Calculated properties

r²SCAN predicts that a nearest-neighbor F_O–V_Sn pair in rutile SnO2 (charge state -3) has a mean Bader charge per atom for 2 O atoms lying 3.2 Å from the defect center of -1.29 e, a Bader charge on a single O atom at 3.3 Å from the defect centre of -1.24 e, a Bader charge on a single Sn atom at 3.5 Å from the defect centre of 2.53 e, a mean Bader charge per atom for 2 O atoms lying 3.8 Å from the defect center of -1.29 e, a Bader charge on a single O atom at 3.9 Å from the defect centre of -1.29 e and a Bader charge on a single Sn atom at 4.0 Å from the defect centre of 2.57 e.

r²SCAN gives a nearest-neighbor C_Al–H_i pair in alpha-Al2O3 (charge state +2) a Bader charge on a single O atom at 1.6 Å from the defect centre of -1.67 e, a Bader charge on a single Al atom at 1.7 Å from the defect centre of 2.51 e, a Bader charge on a single O atom at 1.9 Å from the defect centre, the lower of 2 distinct values there of -1.67 e, a Bader charge of one O atom 1.9 Å from the defect center (higher value of the 2 types at that distance) of -1.37 e, a Bader charge on a single O atom at 2.0 Å from the defect centre of -1.37 e and a Bader charge on a single O atom at 2.1 Å from the defect centre of -1.37 e.

r2SCAN on r2SCAN+rVV10 geometries gives an O atom (in C3H9HfO3; bonded to C and Hf; one of 3 alike) of the adsorbed product of the step N-H* + Hf(OMe)4 → N-Hf(OMe)3* + MeOH on (0001) surface of β-Si3N4 with NH2 and NH coverages of 6.0 and 6.0 nm⁻² (adsorbed at an areal density of 0.67/nm²) (remark: the product may have lower forms) a Bader atomic charge q(O) in the electronic ground state of -1.24 e, a final-state Bader charge of O, including the core-hole charge of -0.72 e, an increase in the adsorbate's Bader electron population with the core hole (an overestimate of the charge transfer) of 0.19 and an initial-state ΔBE(O 1s) range across like atoms (max − min) of 0.26 eV.

r2SCAN on r2SCAN+rVV10 geometries predicts that an O atom (bonded to C, and to Hf of the surface) of intact adsorbed hexafluoroacetylacetone (enol) on hydroxylated monoclinic HfO2(-111), with 2.3 terminal OH and 2.3 bridging OH per nm² (coverage 0.76 per nm²) (remark: at best metastable, as a reacted form is lower; a bond of the surface opens) has a Bader atomic charge q(O) in the electronic ground state of -1.25 e, a final-state Bader charge of O, including the core-hole charge of -0.74 e and an increase in the adsorbate's Bader electron population with the core hole (an overestimate of the charge transfer) of 0.22.

r2SCAN on r2SCAN+rVV10 geometries gives an O atom (in C3H11HfO3Si; bonded to H and Hf; accepting an H bond from O; one of 2 alike) of the adsorbed product of the step Hf-O-H* + SiMe3(NMe2) → Hf-O-SiMe3* + HNMe2 (earlier: HfCl4 binds at O-H and loses Cl as HCl, then H2O replaces the grafted group's Cl with OH, releasing HCl (three times)) on OH-terminated α-cristobalite SiO2(101) bearing 4.9 single Si–OH groups per square nanometer (adsorbed at an areal density of 0.61/nm²) (remark: the product may have lower forms) a Bader atomic charge q(O) in the electronic ground state of -1.31 e, a final-state Bader charge of O, including the core-hole charge of -0.78 e, an increase in the adsorbate's Bader electron population with the core hole (an overestimate of the charge transfer) of 0.15 and an initial-state ΔBE(O 1s) range across like atoms (max − min) of 0.14 eV.

r2SCAN on r2SCAN+rVV10 geometries gives a surface O atom (bonded to Mo of the adsorbate; 1.9 Å above the adsorbate-free surface's top heavy atom) beside reacted MoF6 (turned into F6MoO (with O from the slab, on In and Zn)) on OH-terminated amorphous InGaZnO4 (6.9 OH nm⁻²) (adsorbed at an areal density of 0.86/nm²) (remark: one small patch, and a learned potential made the glass; the surface is metastable, as it has a lower form; other products may be lower; less sure, as electrons probably drifted into a level that the hole pulls down) a final-state Bader charge of O, including the core-hole charge of -0.46 e.

r²SCAN predicts that the Al_Mg defect in rock-salt MgO (charge state +1) has a mean Bader charge per atom for 6 O atoms lying 2.0 Å from the defect center of -1.68 e, a mean Bader charge per atom for 9 Mg atoms lying 3.0 Å from the defect center of 1.67 e and a mean Bader charge per atom for 2 Mg atoms lying 4.2 Å from the defect center of 1.67 e.

r2SCAN on r2SCAN+rVV10 geometries predicts that an O atom (in HO2; bonded to O, and to 2 Zr of the surface; accepting an H bond from O) of reacted H2O2 (split into HO2 (on Zr) and H (on O)) on hydroxylated m-ZrO2(-111) at a bridging OH coverage of 4.5 nm⁻² (adsorbed at an areal density of 0.75/nm²) (remark: other products may be lower) has a Bader atomic charge q(O) in the electronic ground state of -0.68 e.

r²SCAN gives a nearest-neighbor Al_In–Si_In pair in bixbyite In2O3 (charge +1, on the In site with 6 O at 2.18 Å and the In site with 6 O at 2.13 to 2.23 Å, atom: O with 1 Si at 1.69 Å and 2 In at 2.36 to 2.47 Å, 1.7 Å from the defect) a ground-state q_Bader(O) of -1.49 e and a Bader charge difference Δq of O (defective minus pristine crystal) of -0.20 e.

r²SCAN predicts that the Sn_Y defect in C-type Y2O3 (charge state +1, at the Y site with 6 O neighbors at 2.28 Å) has a mean Bader charge per atom for 6 O atoms lying 2.1 Å from the defect center of -1.42 e, a mean Bader charge per atom for 6 Y atoms lying 3.5 Å from the defect center of 2.20 e and a mean Bader charge per atom for 3 Y atoms lying 4.0 Å from the defect center of 2.20 e.

r2SCAN on r2SCAN+rVV10 geometries gives an O atom (in C2HF3O2; bonded to H and C) of reacted CF3COOH (inserted into a surface Si-Si bond) on OH- and H-passivated Si(100)-2×1 (one of each per dimer, OH lining one side of the row and H the other) (adsorbed at an areal density of 0.85/nm²) (remark: other products may be lower) a Bader atomic charge q(O) in the electronic ground state of -1.18 e, a final-state Bader charge of O, including the core-hole charge of -0.78 e and an increase in the adsorbate's Bader electron population with the core hole (an overestimate of the charge transfer) of 0.23.

r2SCAN on r2SCAN+rVV10 geometries gives an O atom (bonded to C, and to 2 W of the surface) of intact adsorbed HCOOH on uncovered (110) face of tungsten (adsorbed at an areal density of 0.88/nm²) a Bader atomic charge q(O) in the electronic ground state of -1.17 e, a final-state Bader charge of O, including the core-hole charge of -0.76 e and an increase in the adsorbate's Bader electron population with the core hole (an overestimate of the charge transfer) of 0.58.

r2SCAN on r2SCAN+rVV10 geometries predicts that a surface O atom (bonded to 3 Ti; accepting an H bond from N; 0.1 Å below the adsorbate-free surface's top heavy atom) beside reacted N2H4 (turned into H5N2 (with H from the slab, with no bond to the surface)) on (111) surface of TiN with a full oxygen overlayer where the next nitrogen layer would lie and hydrogen on every third oxygen atom (adsorbed at an areal density of 1.08/nm²) (remark: an idealized termination; other products may be lower) has a Bader atomic charge q(O) in the electronic ground state of -1.27 e and a final-state Bader charge of O, including the core-hole charge of -0.83 e.

r²SCAN gives the Rh_Ga defect in β-Ga2O3 (q = 0, 6-fold coordinated Ga site, host Ga–O bond lengths 1.94–2.07 Å) a mean Bader charge per atom for 4 O atoms lying 2.0 Å from the defect center of -1.20 e, a mean Bader charge per atom for 2 O atoms lying 2.1 Å from the defect center of -1.21 e, a mean Bader charge per atom for 4 Ga atoms lying 3.1 Å from the defect center of 1.99 e, a Bader charge on a single Ga atom at 3.3 Å from the defect centre of 1.91 e, a mean Bader charge per atom for 4 Ga atoms lying 3.4 Å from the defect center of 1.91 e and a Bader charge on a single O atom at 3.4 Å from the defect centre of -1.29 e.

r2SCAN on r2SCAN+rVV10 geometries predicts that a surface O atom (bonded to H and 2 La, and to Hf of the adsorbate; 0.1 Å above the adsorbate-free surface's top heavy atom) beside the adsorbed product of the step O-H* + Hf(NMe2)4 → O-Hf(NMe2)3* + HNMe2 on hexagonal La2O3(0001) hydroxylated to 10.0 OH groups/nm² (adsorbed at an areal density of 0.83/nm²) (remark: one of several forms of this termination; the surface is metastable, as it has a lower form; the product may have lower forms) has a Bader atomic charge q(O) in the electronic ground state of -1.33 e.

r²SCAN gives the V_Al defect in rhombohedral LaAlO3 (charge -3, atom: O with 1 Al at 1.81 Å and 4 La at 2.39 to 2.73 Å, 2.1 Å from the defect) a ground-state q_Bader(O) of -1.45 e and a Bader charge difference Δq of O (defective minus pristine crystal) of 0.10 e.